Q: What does r2SCAN+rVV10 with HSE06 band edges give for the point defect N<sub>Se</sub> in SrIn<sub>2</sub>Se<sub>4</sub> (space group Fddd) (32h site at (0.01, 0.0, 0.16), under the most favorable growth conditions for the defect)?
A: The E<sub>form</sub> at the VBM (q = +2) is 2.71 eV, the E<sub>form</sub> at the VBM (q = 0) is 3.26 eV and the E<sub>form</sub> at the VBM (q = -1) is 4.13 eV.

Q: What does r2SCAN+U give for the (021) surface of potassium trifluorochromate(II) (space group C2/m) (outermost layer 2 F, subsurface F, from the bulk band edges)?
A: The EA is 2.23 eV.